FeMo4Nb5 (space group No. 123) by HSE -> net magnetic moment 0.11 μB per atom
CoMnCaBaO5 (space group No. 139) by r²SCAN -> net magnetic moment 0.78 μB per atom
Co3ZrHf2 (space group No. 123), (110) surface, 8.8 Å film by HSE12s (remark: doubtful) -> net magnetic moment 0.45 μB per atom
Cu5AgCo (space group No. 160) by LDA -> net magnetic moment 0.21 μB per atom